With r2SCAN+rVV10, we obtain for Cs6AgI5 in C2/m a cesium 5p occupation number per atom of 6.0, an occupied Cs 5p band centre relative to the VBM of -8.51 eV, a silver 4d occupation number per atom of 10, an occupied Ag 4d band centre relative to the VBM of -2.58 eV, an iodine 5p occupation number per atom of 5.8 and an occupied I 5p band centre relative to the VBM of -2.01 eV.